DFT results

- Ba3 Ir6 O19 Rb1 (P2_1): DFT-r2SCAN mean atomic volume 14.6 Å³ per atom
- NbV9O10 (I41/a): r²SCAN+U mean atomic volume 10.2 Å³ per atom
- Ca4 Cl1 I1 Ir2 Sc1 (I4/mcm): DFT-r2SCAN mean atomic volume 25.8 Å³ per atom
- As4 Be2 Ge1 Si1 (Pc): r²SCAN+rVV10 mean atomic volume 19.2 Å³ per atom